{"formula": "the reaction CO* → C* + O* on Al/Cu-terminated θ-CuAl2(101)", "xc": "rev-vdW-DF2", "remark": "not checked against measurements; the surface itself rearranges", "reaction energy at infinite separation of the adsorbed species [eV]": -1.52}
{"formula": "Al(CH3)Cl2* → AlCl2* + CH3* on Rh(100)", "xc": "rev-vdW-DF2", "remark": "this method puts whole depositions too far uphill", "reaction energy at infinite separation of the adsorbed species [eV]": -0.18}
{"formula": "(0001) surface of InN, hydrogen-terminated away from the reaction site", "case": "reaction OH* + H* → O* + H2(g) (elimination from an adsorbed fragment; the group's H leaves with the other site's H) at two neighbouring top atoms (In-OH and In-H), 3/4 ML H, 1.30 nm² supercell", "xc": "RPBE//r²SCAN+rVV10", "remark": "not checked against measurements; the surface rearranged as it relaxed", "ΔE_rxn (separated products) [eV]": 0.73, "energy change of reaction up to the adsorbed products [eV]": 0.78, "desorption energy of the gas-phase product [eV]": -0.05}
{"formula": "CHCHCH* → C2H2* + CH* on Co(0001)", "xc": "RPBE//rev-vdW-DF2", "remark": "not checked against measurements", "reaction energy at infinite separation of the adsorbed species [eV]": -0.24}